Calculated properties

| compound | case | functional | remark | largest harmonic wavenumber of the guest species with the host immobilized [cm-1] | 2nd highest harmonic frequency of the guest (host atoms fixed) [cm-1] | 3rd highest guest harmonic frequency in the frozen-host approximation [cm-1] | 4th highest harmonic frequency from the guest-only partial Hessian [cm-1] | 5th highest harmonic frequency from the guest-only partial Hessian [cm-1] |
|---|---|---|---|---|---|---|---|---|
| a-SiO₂ | one H2 molecule, at one cell's bottleneck, in a ring of 7 Si and 7 O atoms, centred 2.27 Å from the nearest atom of the undisturbed glass, closest contact H to O 2.11 Å, at the transition state | r2SCAN+rVV10 | a learned potential made the glass | 4480 | 640 | 500 | 300 | 200 |
| a-Si₄O₅N₂ | one CO molecule, at one cell's bottleneck, in a ring of 7 Si, 3 N and 4 O atoms, centred 2.12 Å from the nearest atom of the undisturbed glass, closest contact C to O 2.42 Å, at the transition state | r2SCAN+rVV10 | a learned potential made the glass; for the intact gas, which may also react with the glass | 2060 | 430 | 350 | 260 | 150 |